Calculated properties

B1 lead(II) selenide, Hf-on-Pb substitution, dopant: Hf, 3.7%; r2SCAN-L; total magnetic moment per cell 0.000 Bohr magnetons; largest local magnetic moment (spin contribution) 0.001 Bohr magnetons
Ag11Sr3 (C2/m), La-on-Sr substitution (16-fold site), 1 of 6 replaced; HISS; electronic density of states near the Fermi level (within about 0.4 eV) 0.303 states/eV per atom
CsKSSr2Te2 (Cm); PET-MAD-S 1.6 (machine-learned potential) (remark: doubtful: the cell and its end members may not have kept one structure); enthalpy of mixing ΔH_mix from the C2/m end members Cs2Sr2STe2 and K2Sr2STe2 15.52 meV/atom
Co3Ge4RuSr2 (C222), Fe-on-Co substitution (site 2 of 3), 1 of 9 replaced; r2SCAN; cell parameter a 5.769 Å; b-axis lattice constant 5.771 Å; lattice parameter c 10.77 Å; average bond length at the dopant site (4 nearest neighbors) 2.320 Å; change in cell volume per atom 0.114 %
ordered Ge0.6875Si0.3125 (P3m1), neutral Ge-site vacancy (site 7 of 11), 48 atoms/cell; r2SCAN; calculated energy of the lowest unoccupied state relative to the highest occupied state 0.000 eV
K2Rh2SSe3 (Cm); PBEsol; bulk modulus 61 GPa
(10-11)-oriented In4IrRh2 surface (R-3m), 7.7 Å thick layer; optB88-vdW; work function Φ 4.09 eV
PoSe (P4/mmm); r2SCAN; electronic density of states near the Fermi level (within about 0.4 eV) 0.609 states/eV per atom
Fr2AsCl5 (I4mm), Te substituting for Cl (site 2 of 2), 1 in 20; PBEsol; energy of substitution 2.98 eV
bismuth selenide bromide (P63mc); HSE06+D3; cell parameter a 4.136 Å; lattice parameter c 13.14 Å; crystal density 6.275 g/cm^3; mean nearest-neighbour distance 2.906 Å; avg. interlayer spacing 6.570 Å [experimental value: BiSeBr (Pnma): density = 6.94 g/cm³ (298 K, X-ray)]
SrCa2Cu9 (C2/m), (100) surface, 8.4 Å film; PBEsol (remark: doubtful: the k-mesh, or the interpolation on it, may be too coarse); electronic density of states near the Fermi level (within about 0.2 eV) 0.396 states/eV per atom
SbY2 (I4/mmm), Bi-on-Sb substitution, 1 of 10 replaced; r2SCAN; cell parameter a 4.454 Å; lattice parameter c 17.05 Å; average bond length at the dopant site (9 nearest neighbors) 3.264 Å; change in cell volume per atom 0.512 %
(100)-oriented CoNiPdPt surface (I-4m2), 5.6 Å thick layer; BLYP; work function Φ 4.75 eV
NaLiZnO2 (C2/m), (100) surface, 15.8 Å film; PBEsol; surface energy 0.48 J/m²
MnCO3 (P2/c), (010) surface, 14.3 Å film; r2SCAN+rVV10 (remark: not the ground state); largest local magnetic moment (spin contribution) 4.418 Bohr magnetons
Nb2TaZr (P4/mmm), W-on-Nb substitution, dopant: W, 25%; optB88-vdW; electronic density of states near the Fermi level (within about 0.4 eV) 1.438 states/eV per atom
θ-aluminium oxide, Ag-on-Al substitution (6-fold site), 1 of 12 replaced; LDA; total magnetic moment per cell 2 Bohr magnetons; largest local magnetic moment (spin contribution) 0.769 Bohr magnetons
(001)-oriented neptunium dodecaboride surface (Fm-3m), 3.7 Å thick layer; LDA; electronic density of states near the Fermi level (within about 0.2 eV) 0.753 states/eV per atom; electron spin polarization in an energy window around EF 40.16 %; largest local magnetic moment (spin contribution) 3.199 Bohr magnetons
ordered Cd0.4Zn0.6Se (I-4m2); GAM; calculated smallest valence-to-conduction band gap at the same k-point 1.053 eV
ordered Hg0.25Zn0.75Se (P3m1); PET-OMAD-S (machine-learned potential); elastic tensor component C44 19.60 GPa; isotropic Poisson ratio (VRH) 0.325; longitudinal wave velocity of the polycrystalline aggregate 3.757 km s⁻¹; shear sound speed (polycrystalline) 1.912 km s⁻¹; θD^el 221.6 K
As2Fe4Sc (P42/mnm); LDA; calculated band gap Eg 0.00 eV
(100)-oriented Fe3Pt surface (I4/mmm), 5.5 Å thick layer; PBEsol (remark: doubtful); net spin moment 2.23 μB per atom
PdSb2Zr, (100) surface slab, slab thickness of about 8 Å, indexed in the ordered cell, Sb atoms nearest the surface replaced with As; PBEsol; mean nearest-neighbour distance 2.682 Å; out-of-plane distance between the outermost atoms 6.304 Å; nearest-neighbor distance between a substituted site and the rest of the film 2.491 Å
SSb2SeTe (C2/m); MACE-MPA-0+D3(BJ) (machine-learned potential); enthalpy of formation -0.26 eV/atom
Ta3W4Mo2 (P-3m1), neutral Ta-on-W antisite (next to 3 Mo, 4 Ta and 1 W), 36-atom cell, from the pure elements; MS-B86bl (remark: doubtful: it includes the strain energy of another functional's geometry); ΔEf 0.00 eV
(10-10)-oriented CuPd2Pt3 surface (P-3m1), 4.7 Å thick layer; r2SCAN; electronic density of states near the Fermi level (within about 0.2 eV) 1.495 states/eV per atom
Ge3La2Rh4Zn (C222), Si-on-Ge substitution (4-fold site), 1 of 9 replaced; r2SCAN; electronic density of states near the Fermi level (within about 0.4 eV) 0.574 states/eV per atom
C5NbZr5 (C2/m); MACE-MPA-0 (machine-learned potential); enthalpy of formation -0.79 eV/atom
NNbVZr (P4mm); r2SCAN; calculated band gap Eg 0.00 eV
(100)-oriented Sb2Sr2Te surface (I4/mmm), 4.3 Å thick layer; PBEsol; surface energy 0.39 J/m²
Al2In6P7Sb (R3m), neutral Sb-on-In antisite (site 4 of 6), supercell size: 48 atoms, reference: pure elements; SCAN+rVV10 (remark: doubtful: it includes the strain energy of another functional's geometry); ΔEf 1.44 eV
Al2Pd3Y (P63/mmc), neutral Pd-site vacancy (4-fold site), supercell size: 36 atoms, reference: pure elements; r2SCAN+SOC (remark: doubtful: it includes the strain energy of another functional's geometry); ΔEf 2.16 eV